Computed values

r²SCAN with spin–orbit coupling gives Ba$_{4}$Bi$_{2}$O$_{9}$ (space group P$\bar{1}$) (remark: The undoped crystal's own electrons and holes change the coefficient by 10 μV/K or more up to 10¹⁸ per cm³ at 900 K, and the second set's often at heavier doping and lower temperature too. Those values hang on the gap, and on giving electrons and holes the same relaxation time. r2SCAN usually makes a gap too narrow. HSE06 gives these bands a gap of 2.25 eV; The holes are so heavy that they may hop rather than move in bands, which the calculation assumes) an intrinsic carrier conc. (T = 900 K) of 8.3e+16 per cm³.

r²SCAN with spin–orbit coupling predicts that AuTeI (space group P2$_{1}$/c) (remark: The undoped crystal's own electrons and holes change the coefficient by 10 μV/K or more up to 10¹⁸ per cm³ at 600 K and up to 10¹⁹ at 900 K, and the second set's often at heavier doping and lower temperature too. Those values hang on the gap, and on giving electrons and holes the same relaxation time. r2SCAN usually makes a gap too narrow. HSE06 gives these bands a gap of 1.15 eV) has an intrinsic carrier conc. (T = 600 K) of 6.4e+16 per cm³ and an intrinsic carrier conc. (T = 900 K) of 2.4e+18 per cm³.

HSE06 with spin–orbit coupling gives CaP$_{2}$ (space group P2$_{1}$/c) an intrinsic carrier conc. (T = 900 K) of 1.1e+16 per cm³.

HSE06 with spin–orbit coupling predicts that defect chalcopyrite HgGa$_{2}$Se$_{4}$ has an intrinsic carrier conc. (T = 900 K) of 4e+14 per cm³.

r²SCAN with spin–orbit coupling predicts that ZnRh$_{2}$Se$_{4}$ (space group Fd$\bar{3}$m) (remark: The undoped crystal's own electrons and holes change the coefficient by 10 μV/K or more up to 10¹⁹ per cm³ at 600 K and up to 10²⁰ at 900 K, and the second set's often at heavier doping and lower temperature too. Those values, of which some even have their sign reversed, hang on the gap, and on giving electrons and holes the same relaxation time. r2SCAN usually makes a gap too narrow. HSE06 gives these bands a gap of 1.17 eV) has an intrinsic carrier conc. (T = 300 K) of 1e+15 per cm³, an intrinsic carrier conc. (T = 600 K) of 1.1e+18 per cm³ and an intrinsic carrier conc. (T = 900 K) of 1.4e+19 per cm³.

r²SCAN with spin–orbit coupling gives AlPSe$_{4}$ (space group P$\bar{4}$2c) an intrinsic carrier conc. (T = 900 K) of 1.6e+15 per cm³.

r²SCAN with spin–orbit coupling predicts that HgP$_{2}$ (space group Pna2$_{1}$) has an intrinsic carrier conc. (T = 900 K) of 2.8e+16 per cm³.

HSE06 with spin–orbit coupling gives trigonal GeSb$_{2}$Te$_{4}$ an intrinsic carrier conc. (T = 300 K) of 2.2e+16 per cm³, an intrinsic carrier conc. (T = 600 K) of 1.1e+18 per cm³ and an intrinsic carrier conc. (T = 900 K) of 7.1e+18 per cm³.

r²SCAN with spin–orbit coupling predicts that Cd$_{2}$ZnO$_{3}$ (space group Imm2) (remark: The undoped crystal's own electrons and holes change the coefficient by 10 μV/K or more up to 10¹⁸ per cm³ at 300 K, up to 10²⁰ at 600 K and up to 10²⁰ at 900 K, and the second set's often at heavier doping and lower temperature too. Those values, of which some even have their sign reversed, hang on the gap, and on giving electrons and holes the same relaxation time. r2SCAN usually makes a gap too narrow. HSE06 gives these bands a gap of 1.25 eV) has an intrinsic carrier conc. (T = 300 K) of 1e+17 per cm³, an intrinsic carrier conc. (T = 600 K) of 2.7e+18 per cm³ and an intrinsic carrier conc. (T = 900 K) of 1.1e+19 per cm³.

r²SCAN with spin–orbit coupling gives CuSc$_{5}$S$_{8}$ (space group F$\bar{4}$3m) (remark: The undoped crystal's own electrons and holes change the coefficient by 10 μV/K or more up to 10¹⁸ per cm³ at 900 K, and the second set's often at heavier doping and lower temperature too. Those values hang on the gap, and on giving electrons and holes the same relaxation time. r2SCAN usually makes a gap too narrow. HSE06 gives these bands a gap of 2.09 eV) an intrinsic carrier conc. (T = 600 K) of 3e+15 per cm³ and an intrinsic carrier conc. (T = 900 K) of 3e+17 per cm³.

HSE06 with spin–orbit coupling predicts that CuAuAl2Te4 (space group I-4) has an intrinsic carrier conc. (T = 900 K) of 8.6e+14 per cm³.

r²SCAN with spin–orbit coupling gives MgSb$_{2}$Te$_{4}$ (space group R$\bar{3}$m) (remark: The undoped crystal's own electrons and holes change the coefficient by 10 μV/K or more up to 10¹⁸ per cm³ at 600 K and up to 10¹⁹ at 900 K, and the second set's often at heavier doping and lower temperature too. Those values, of which some even have their sign reversed, hang on the gap, and on giving electrons and holes the same relaxation time. r2SCAN usually makes a gap too narrow. HSE06 gives these bands a gap of 0.48 eV) an intrinsic carrier conc. (T = 300 K) of 3.9e+15 per cm³, an intrinsic carrier conc. (T = 600 K) of 5.3e+17 per cm³ and an intrinsic carrier conc. (T = 900 K) of 4.8e+18 per cm³.